Calculated properties

* cinnabar (HgS) (P3121): r²SCAN+rVV10 ΔE<sub>f</sub> -0.2 eV atom⁻¹; vs expt.: formation enthalpy = -58.16 kJ/mol (298 K, red form)
* tetragonal bismuth oxide iodide (P4/nmm): rev-vdW-DF2 ΔE<sub>f</sub> -1.0 eV atom⁻¹
* Bi2IrMg6 (No. 189): r²SCAN ΔE<sub>f</sub> -0.3 eV atom⁻¹
* Zn<sub>2</sub>GeSe<sub>4</sub> (I-42m): HSE06 ΔE<sub>f</sub> -0.6 eV atom⁻¹